HSE predicts that p-type carriers in DyCuOSe (P4/nmm, tetragonal) has a Seebeck coefficient at 600 K (doping 1e+18 per cm³) of 677 μV/K, a Seebeck coefficient at 600 K (doping 1e+19 per cm³) of 479 μV/K, a Seebeck coefficient at 600 K (doping 1e+20 per cm³) of 284 μV/K and a Seebeck coefficient at 600 K (doping 1e+21 per cm³) of 111 μV/K.